First-principles data

SCAN+rVV10 predicts that Sc4Pd2AuIn in R-3m has a N(E) within ~0.2 eV of E$_{F}$ of 0.613 states/eV per atom.